| compound | space group | case | method | result |
|---|---|---|---|---|
| IrSnSe4 | C2/m | - | HSE06+D3(BJ) | density of electronic states g(E) within roughly 0.2 eV on either side of the Fermi level 0.393 states/eV per atom |
| Nb5Fe | P4/mmm | (001) biaxial strain, ε = +0.8% | TASK | density of electronic states g(E) within roughly 0.2 eV on either side of the Fermi level 0.961 states/eV per atom; spin polarization P close to the Fermi level 10.19 %; largest atomic spin magnetic moment 2.622 μ_B |
| cobalt monoboride | Cmcm | shear strain of +2.25% between the [010] and [100] directions | HSE06 | density of electronic states g(E) within roughly 0.2 eV on either side of the Fermi level 0.178 states/eV per atom; mean Fermi speed 4.635 10⁵ m/s; E_strain 2.172 meV per atom; shear stress 4.112 GPa |
| Ru4RhAg | P-6m2 | - | optPBE-vdW | density of electronic states g(E) within roughly 0.2 eV on either side of the Fermi level 1.129 states/eV per atom |
| Ga2Al2AsSb3 | P3m1 | - | WC | density of electronic states g(E) within roughly 0.2 eV on either side of the Fermi level 0.036 states/eV per atom |
| V3B4 | Immm | - | MS2 | density of electronic states g(E) within roughly 0.2 eV on either side of the Fermi level 0.394 states/eV per atom |
| LaRu2Ge2 | I4/mmm | - | r²SCAN | density of electronic states g(E) within roughly 0.2 eV on either side of the Fermi level 0.409 states/eV per atom; direction-averaged Drude plasma frequency 4.003 eV; intraband plasma frequency ωp (E ∥ ab) 3.185 eV; Drude ħω_p (c-axis component) 5.272 eV; directionally averaged resistivity–mean free path product 17.61 10⁻¹⁶ Ω m²; resistivity–mean free path product in the basal plane 26.72 10⁻¹⁶ Ω m² |
| YV2Ga2 | I4/mmm | at 10 GPa | PBEsol | density of electronic states g(E) within roughly 0.2 eV on either side of the Fermi level 0.922 states/eV per atom |
| TiCrRu5Ir | Amm2 | - | AM05 | density of electronic states g(E) within roughly 0.2 eV on either side of the Fermi level 1.020 states/eV per atom |
| W2Ni | Cmmm | on the lattice of W2Mo | r²SCAN | density of electronic states g(E) within roughly 0.2 eV on either side of the Fermi level 0.989 states/eV per atom |
| HfPdNiAl | P63mc | - | r2SCAN+SOC | density of electronic states g(E) within roughly 0.2 eV on either side of the Fermi level 0.554 states/eV per atom |
| Mn2CoSn | F-43m | - | r²SCAN | density of electronic states g(E) within roughly 0.2 eV on either side of the Fermi level 0.226 states/eV per atom; mean Fermi speed 7.627 10⁵ m/s; spin polarization P close to the Fermi level 45.43 %; largest atomic spin magnetic moment 3.922 μ_B |
| ErMnNi4 | F-43m | - | PBEsol | density of electronic states g(E) within roughly 0.2 eV on either side of the Fermi level 1.502 states/eV per atom; spin polarization P close to the Fermi level -74.93 %; largest atomic spin magnetic moment 3.803 μ_B |
| VTaGe4 | C2/m | at 20 GPa | LDA | density of electronic states g(E) within roughly 0.2 eV on either side of the Fermi level 0.306 states/eV per atom |
| NbTaCr | Imma | - | LDA | density of electronic states g(E) within roughly 0.2 eV on either side of the Fermi level 0.576 states/eV per atom |
| NbMo5Ir2 | P-4m2 | - | r²SCAN | density of electronic states g(E) within roughly 0.2 eV on either side of the Fermi level 1.056 states/eV per atom |